r2SCAN gives ScHf2Ru4Al [R-3m] an ε2 at 0.5 eV excluding the intraband (Drude) term of 75, an ε2 at 0.75 eV excluding the intraband (Drude) term of 45, an ε2 at 1 eV excluding the intraband (Drude) term of 27, an ε2 at 1.25 eV excluding the intraband (Drude) term of 17, an ε2 at 1.5 eV excluding the intraband (Drude) term of 11 and an ε2 at 2 eV excluding the intraband (Drude) term of 12.
r2SCAN+rVV10 gives ZrAg₂Cl₆ [No. 148] a shortest Zr–Cl distance of 2.48 Å and a shortest Ag–Cl distance of 2.59 Å.